Relaxed structures from a DFT study of N on O's site next to Si on Y's site in Y2O3 (Ia-3)

They can include metastable forms, forms that only their symmetry keeps from distorting, and reference structures, such as a clean host or a free molecule. Many lattices were held, and may come from another functional. Learned potentials proposed many of the starting structures, and made any amorphous part.

A supercell with the defect (1 N, 47 O, 1 Si and 31 Y atoms), relaxed in r2SCAN:
80
Lattice="0 10.6089 0 0 0 -10.6089 -10.6089 0 0" pbc="T T T"
Y -5.307 5.308 -10.601
Y -8.016 8.281 -10.602
O -3.803 3.921 -9.56
O -1.511 9.231 -9.566
O -6.792 1.39 -9.528
O -9.099 6.654 -9.534
O -9.546 3.752 -9.28
O -6.333 9.121 -9.278
O -1.023 1.478 -9.243
O -4.254 6.8 -9.228
O -3.943 1.027 -9.136
O -6.672 4.25 -9.122
O -1.37 6.345 -9.128
O -9.215 9.578 -9.079
Y -5.299 2.654 -8.286
Y -10.603 7.971 -8.309
Y -7.61 0.003 -7.959
Y -8.285 5.29 -7.974
Y -2.979 5.303 -7.959
Y -2.294 10.602 -7.973
Y -10.601 2.643 -7.622
Y -5.295 7.958 -7.627
O -9.223 1.021 -6.827
O -1.366 4.26 -6.789
O -6.692 6.37 -6.767
O -3.95 9.576 -6.784
O -4.246 3.811 -6.676
O -1.021 9.127 -6.667
O -6.334 1.489 -6.62
O -9.542 6.85 -6.642
O -9.102 3.954 -6.384
O -3.807 6.686 -6.35
O -1.507 1.364 -6.341
O -6.828 9.228 -6.343
Y -10.597 0.085 -5.256
Y -8.02 2.33 -5.31
Y -2.648 2.99 -5.287
Y -5.293 5.286 -5.304
Y -0.003 5.32 -5.286
Y -7.91 7.623 -5.283
Y -2.622 8.303 -5.301
Y -5.329 10.57 -5.295
O -1.485 6.701 -4.255
O -3.894 1.365 -4.247
O -9.818 1.81 -4.238
O -6.815 3.902 -4.248
O -1.098 3.868 -3.917
O -6.335 6.779 -3.936
O -4.254 9.105 -3.922
O -3.969 4.231 -3.792
O -9.213 6.451 -3.794
O -1.342 9.58 -3.8
O -8.816 9.629 -3.69
O -6.903 0.908 -3.632
Y -5.347 2.65 -2.975
Y -10.596 7.996 -2.9
Y -3.007 0.001 -2.647
Si -7.979 0.055 -2.589
Y -7.622 5.31 -2.645
Y -2.318 5.294 -2.648
Y -10.559 2.59 -2.379
Y -5.33 7.953 -2.325
O -6.891 9.672 -1.698
O -1.37 1.029 -1.505
N -8.815 1.095 -1.474
O -9.227 4.232 -1.523
O -3.965 6.368 -1.506
O -4.27 1.502 -1.385
O -6.343 3.834 -1.376
O -1.103 6.748 -1.4
O -6.806 6.713 -1.057
O -9.808 8.784 -1.079
O -3.897 9.243 -1.053
O -1.483 3.906 -1.045
Y -7.949 2.903 -0.092
Y -10.534 10.569 -0.087
Y -5.338 0.048 -0.005
Y -2.62 2.3 -0.006
Y -10.606 5.283 -0.021
Y -2.652 7.621 -0.009

A supercell with the defect (1 N, 47 O, 1 Si and 31 Y atoms), relaxed in HSE06:
80
Lattice="0 10.6089 0 0 0 -10.6089 -10.6089 0 0" pbc="T T T"
Y -5.306 5.308 -10.601
Y -8.021 8.282 -10.601
O -3.807 3.922 -9.559
O -1.513 9.229 -9.562
O -6.788 1.389 -9.528
O -9.102 6.654 -9.532
O -9.545 3.753 -9.277
O -6.337 9.126 -9.273
O -1.03 1.478 -9.241
O -4.254 6.797 -9.228
O -3.942 1.031 -9.138
O -6.671 4.25 -9.123
O -1.372 6.346 -9.13
O -9.216 9.574 -9.08
Y -5.3 2.655 -8.289
Y -10.605 7.971 -8.31
Y -7.61 0.003 -7.959
Y -8.289 5.288 -7.977
Y -2.983 5.302 -7.96
Y -2.291 10.603 -7.974
Y -10.603 2.644 -7.621
Y -5.293 7.957 -7.625
O -9.226 1.023 -6.825
O -1.369 4.259 -6.787
O -6.69 6.367 -6.764
O -3.95 9.573 -6.782
O -4.246 3.812 -6.675
O -1.026 9.132 -6.668
O -6.34 1.483 -6.623
O -9.541 6.847 -6.646
O -9.104 3.954 -6.386
O -3.81 6.684 -6.352
O -1.508 1.367 -6.342
O -6.826 9.224 -6.345
Y -10.605 0.098 -5.255
Y -8.025 2.33 -5.31
Y -2.648 2.996 -5.287
Y -5.29 5.284 -5.303
Y -0.005 5.323 -5.288
Y -7.901 7.607 -5.292
Y -2.619 8.305 -5.3
Y -5.328 10.567 -5.299
O -1.48 6.703 -4.254
O -3.902 1.365 -4.246
O -9.821 1.817 -4.24
O -6.811 3.899 -4.246
O -1.099 3.876 -3.92
O -6.335 6.773 -3.936
O -4.253 9.106 -3.923
O -3.965 4.231 -3.793
O -9.21 6.453 -3.799
O -1.344 9.576 -3.8
O -8.817 9.634 -3.683
O -6.905 0.911 -3.626
Y -5.345 2.652 -2.975
Y -10.594 7.995 -2.897
Y -3.014 0.001 -2.646
Si -7.981 0.055 -2.585
Y -7.619 5.309 -2.644
Y -2.311 5.295 -2.648
Y -10.554 2.588 -2.379
Y -5.329 7.95 -2.324
O -6.895 9.673 -1.692
O -1.37 1.031 -1.506
N -8.821 1.096 -1.471
O -9.223 4.231 -1.519
O -3.962 6.369 -1.503
O -4.266 1.499 -1.384
O -6.344 3.836 -1.376
O -1.102 6.743 -1.399
O -6.803 6.714 -1.058
O -9.811 8.781 -1.076
O -3.903 9.242 -1.056
O -1.478 3.906 -1.044
Y -7.946 2.906 -0.092
Y -10.535 10.563 -0.091
Y -5.333 0.048 0.001
Y -2.617 2.299 -0.008
Y -10.606 5.28 -0.02
Y -2.651 7.615 -0.008

A supercell with the defect (1 N, 47 O, 1 Si and 31 Y atoms), relaxed in PBEsol:
80
Lattice="0 10.6089 0 0 0 -10.6089 -10.6089 0 0" pbc="T T T"
Y -5.307 5.307 -10.602
Y -8.018 8.283 -10.6
O -3.813 3.919 -9.559
O -1.505 9.227 -9.561
O -6.784 1.39 -9.524
O -9.11 6.656 -9.533
O -9.546 3.762 -9.276
O -6.335 9.127 -9.273
O -1.031 1.474 -9.239
O -4.254 6.792 -9.227
O -3.94 1.029 -9.141
O -6.676 4.247 -9.129
O -1.376 6.346 -9.135
O -9.214 9.572 -9.082
Y -5.3 2.654 -8.293
Y -10.605 7.97 -8.314
Y -7.605 0.002 -7.958
Y -8.295 5.287 -7.977
Y -2.987 5.302 -7.961
Y -2.287 10.602 -7.973
Y -10.603 2.644 -7.617
Y -5.293 7.957 -7.622
O -9.223 1.024 -6.822
O -1.371 4.258 -6.784
O -6.692 6.367 -6.764
O -3.948 9.573 -6.778
O -4.245 3.815 -6.677
O -9.54 6.837 -6.65
O -1.027 9.134 -6.67
O -6.338 1.481 -6.623
O -9.112 3.949 -6.388
O -3.815 6.686 -6.353
O -1.499 1.368 -6.341
O -6.818 9.221 -6.347
Y -10.602 0.095 -5.255
Y -8.022 2.328 -5.311
Y -2.649 2.997 -5.288
Y -5.291 5.284 -5.303
Y -0.005 5.321 -5.288
Y -7.902 7.604 -5.297
Y -2.62 8.308 -5.3
Y -5.326 10.568 -5.298
O -1.477 6.702 -4.252
O -3.898 1.366 -4.245
O -9.812 1.809 -4.229
O -6.807 3.901 -4.247
O -1.1 3.871 -3.92
O -6.336 6.772 -3.936
O -4.251 9.109 -3.922
O -3.964 4.229 -3.798
O -9.21 6.453 -3.804
O -1.347 9.575 -3.807
O -8.836 9.626 -3.691
O -6.902 0.916 -3.635
Y -5.344 2.651 -2.979
Y -10.592 7.998 -2.907
Y -3.014 0 -2.646
Si -7.992 0.057 -2.584
Y -7.617 5.309 -2.645
Y -2.309 5.296 -2.649
Y -10.558 2.591 -2.37
Y -5.327 7.95 -2.322
O -6.89 9.668 -1.685
O -1.371 1.031 -1.498
N -8.831 1.108 -1.46
O -9.224 4.23 -1.514
O -3.961 6.37 -1.5
O -4.265 1.495 -1.385
O -6.346 3.837 -1.379
O -1.102 6.749 -1.4
O -6.8 6.712 -1.06
O -9.803 8.791 -1.084
O -3.9 9.24 -1.056
O -1.477 3.907 -1.047
Y -7.947 2.913 -0.087
Y -10.536 10.565 -0.085
Y -5.334 0.048 -0.001
Y -2.619 2.295 -0.007
Y -10.608 5.283 -0.021
Y -2.652 7.614 -0.008

A supercell with the defect (1 N, 47 O, 1 Si and 31 Y atoms), relaxed in RPBE:
80
Lattice="0 10.6089 0 0 0 -10.6089 -10.6089 0 0" pbc="T T T"
Y -5.309 5.306 -10.6
Y -8.014 8.28 -10.601
O -3.798 3.923 -9.566
O -1.516 9.235 -9.571
O -6.798 1.387 -9.532
O -9.095 6.651 -9.537
O -9.551 3.742 -9.286
O -6.326 9.114 -9.28
O -1.02 1.486 -9.245
O -4.26 6.805 -9.23
O -3.945 1.022 -9.129
O -6.67 4.255 -9.112
O -1.368 6.34 -9.121
O -9.216 9.583 -9.073
Y -5.3 2.655 -8.286
Y -10.603 7.972 -8.309
Y -7.608 0.004 -7.958
Y -8.284 5.29 -7.974
Y -2.98 5.302 -7.96
Y -2.292 10.602 -7.973
Y -10.601 2.643 -7.622
Y -5.296 7.958 -7.627
O -9.225 1.015 -6.833
O -1.364 4.264 -6.796
O -6.693 6.37 -6.772
O -3.953 9.582 -6.791
O -4.251 3.805 -6.673
O -1.016 9.122 -6.665
O -6.327 1.498 -6.618
O -9.55 6.861 -6.637
O -9.097 3.957 -6.382
O -1.51 1.36 -6.333
O -3.803 6.683 -6.347
O -6.836 9.234 -6.338
Y -10.592 0.082 -5.255
Y -8.018 2.332 -5.311
Y -2.648 2.989 -5.287
Y -5.295 5.288 -5.305
Y -0.003 5.322 -5.287
Y -7.914 7.629 -5.281
Y -2.62 8.302 -5.302
Y -5.325 10.57 -5.297
O -3.884 1.363 -4.252
O -6.821 3.908 -4.252
O -1.491 6.697 -4.26
O -9.814 1.809 -4.235
O -1.097 3.861 -3.919
O -6.333 6.789 -3.939
O -4.256 9.097 -3.926
O -3.972 4.237 -3.785
O -9.216 6.448 -3.788
O -1.34 9.581 -3.795
O -8.815 9.621 -3.708
O -6.894 0.917 -3.631
Y -5.345 2.651 -2.976
Y -10.597 7.997 -2.901
Y -3.005 0 -2.647
Si -7.985 0.056 -2.588
Y -7.623 5.31 -2.645
Y -2.318 5.294 -2.648
Y -10.558 2.588 -2.377
Y -5.327 7.951 -2.325
O -6.883 9.668 -1.693
O -1.366 1.025 -1.511
N -8.822 1.101 -1.462
O -9.231 4.235 -1.531
O -3.968 6.362 -1.512
O -4.271 1.508 -1.382
O -6.341 3.823 -1.373
O -1.101 6.755 -1.398
O -6.812 6.708 -1.052
O -9.805 8.787 -1.082
O -1.489 3.909 -1.039
O -3.887 9.245 -1.05
Y -7.955 2.896 -0.096
Y -10.526 10.575 -0.09
Y -5.334 0.047 -0.004
Y -2.619 2.3 -0.006
Y -10.606 5.281 -0.02
Y -2.652 7.622 -0.007
